First-principles data

clean W(110), surface W atom (bonded to 10 W, and to B and 2 Cl of the adsorbate; 0.2 Å above the adsorbate-free surface's top heavy atom) beside reacted BCl3 (split into BCl (on W) and 2 × Cl (on W)), coverage 0.88 per nm² by r2SCAN ΔSCF on r2SCAN+rVV10 geometries (remark: its lab check passed, but had no case like this; other products may be lower) → core-level W 4f7/2 binding energy (from the Fermi level, calibrated to one measured line) 31.50 eV, core-level W 4f7/2 binding-energy shift (relative to the substrate's own line) 0.11 eV, initial-state part of the W 4f7/2 shift (relative to the substrate's own line) 0.35 eV, final-state (screening) part of the W 4f7/2 shift (relative to the substrate's own line) -0.24 eV
gaseous tungsten hexachloride (WCl6), W atom (bonded to 6 Cl), isolated molecule by r2SCAN ΔSCF on r2SCAN+rVV10 geometries (remark: its lab check passed, but lacked some of these elements; its calibration, in a metal, may not carry over; functionals disagree widely; less sure for a transition metal in a compound) → core-level W 4f7/2 binding energy (from the vacuum level, calibrated to one measured line) 43.17 eV